First-principles data

When the (001) facet of MgAu6Zn5 (Immm, no. 71) (d_slab = 6.6 Å) is calculated with HSE06 (remark: doubtful: it includes the strain energy of another functional's geometry), the surface formation energy is 0.9 J m⁻².